Task: estimate the rev-vdW-DF2 result for HCOO on Cp-precovered Ir(111) (1.9 Cp/nm²) (1.61 nm² cell) (remark: the layer has a lower arrangement that the search missed).
Answer: closest O(ads)–Ir(surf) contact 2.14 angstrom, O-C bond length of the adsorbed species 1.27 angstrom and C-H bond length of the adsorbed species 1.11 angstrom